Crystal & Space group & Case & Functional & Lowest optical phonon at the zone centre (negative if imaginary) [cm⁻¹] \\
\hline
TiCoIrAl & Pmmm & - & MACE-MPA-0 (machine-learned potential) & 133.4 \\
NiAuPd$_2$In$_2$ & P3m1 & - & SevenNet-0 (machine-learned potential) & 51.26 \\
NbSiC$_2$ & P6$_3$mc & - & r2SCAN meta-GGA & 90.90 \\
Cu2Al3 & P-3m1 & +1.6% biaxial strain in the (0001) plane & EAM (force field) & 104.7 \\